Simulation summary

r2SCAN+rVV10 run on amorphous Al2O3 with 7.2 OH per nm², reaction O-H* + WCl5 → O-WCl4* + HCl, 1.11 nm² cell (remark: one patch of a glass that a learned potential made; the slab has a lower form) finished: bond distance of the new W-O bond in the final state = 1.74 angstrom